one Y atom on free-standing graphene with a divacancy rebuilt as three pentagons and three heptagons, at the transition state for passing through by r2SCAN+rVV10 (remark: an electronic state is unsure; the spin state depends on the k-mesh) -> Hirshfeld atomic spin moment, Y 0.01 μ_B, total spin magnetic moment 0 μ_B